At the hybrid DFT (HSE06) level, a nitrogen dangling bond with three Ga neighbours plus an added F atom, near the interface of an Al2O3 on GaN(0001) stack (d = 1.3 Å into GaN, interface 2: N-polar GaN(000-1)/Al2O3) (remark: one site in one model; the site was built around H, so may be tight; a lower structure may be missing; the passivant doesn't stay bonded at the defect; the defect moves or rebonds away from this site; its depth differs with its charge; not checked against measurements) shows a F binding energy relative to the gas-phase atom (positive when bound, electron chemical potential at the GaN CBM) of 3.55 eV.